Computed values

Rb$_2$CuVS$_4$ (space group Fddd) by HSE06+D3 → calculated least direct gap 2.63 eV